Simulation summary

compound  symmetry  theory  K_0 [GPa]
Ag8ZnAl2  C2/m  DFT (r2SCAN)  107